Computed values

Ni3Cu4 [C2/m, monoclinic] / PET-OMat-S (machine-learned potential) / ΔH_f: 0.10 eV/atom
Zr5NbCN5 [P4/mmm, tetragonal] / HLE17 / DOS within ~0.4 eV of E_F: 0.320 states/eV per atom
fergusonite LaNbO4, P at the O position (site 2 of 2), site fraction 1/16 / evGW0@r2SCAN / computed HOMO-LUMO gap: 1.972 eV
SrHI, Se at the I position in a sheet, site fraction 1/8 / DFT-r2SCAN (remark: doubtful) / ionization energy: 6.57 eV
RhNiAl [Fmmm, orthorhombic] / SevenNet-l3i5 (machine-learned potential) / atomic volume: 15.5 Å³/atom
Hf3Cu6Ga5 [C2/m, monoclinic] / DFT-HSE06 / DOS within ~0.4 eV of E_F: 0.308 states/eV per atom
MnPt2O6 [P-31m, trigonal] / TASK (remark: doubtful) / effective mass of electrons: 1.14 mₑ
Fe5Sn (10-10) [P-3m1, trigonal], 3.5 Å thin film / DFT-r2SCAN / WF: 3.70 eV